formula, case, method, remark, "EB(Cl 2p3/2) (adsorbate-free surface E_vac = 0, calibrated to one experimental line) [eV]"
aminated m-HfO₂(001) with 3.8 bridging NH₂/nm² and 3.8 bridging OH/nm², "Cl atom (bonded to B, and to Hf of the surface; accepting an H bond from N) of intact adsorbed BCl3, coverage 0.95 per nm²", HSE06 ΔSCF on r²SCAN+rVV10 geometries, "its lab check passed, but had no case like this; the surface is metastable, as it has a lower form", 203.62